Calculated properties

Crystal	Symmetry	Case	Functional	Calculated band gap [eV]
hexagonal HfCo6Si6	P6/mmm	(10-11)-oriented surface, thickness t = 11.0 Å	r2SCAN+rVV10	0.00
tetragonal FeIr2Rh	I-4m2	(100)-oriented surface, thickness t = 5.6 Å	r2SCAN	0.00
Zr2TaFe	-	(110) surface slab, ~9 Å thick, outermost Fe replaced by Mn	r2SCAN	0.00
CaPtGeSi2	I4mm	(100) surface, 6.4 Å film	r2SCAN+SOC	0.00